{"compound": "gas-phase adduct of W(NH2)3Cl2 with NH3 preceding protonolysis to W(NH2)4Cl and HCl", "system": "calculated as a doublet", "method": "r2SCAN-D4//ωB97X-D3(BJ)", "remark": "not checked against measurements; strong spin-orbit coupling is left out", "relative enthalpy ΔH at 298 K (isolated reactants taken as zero) [kJ mol⁻¹]": -69.3}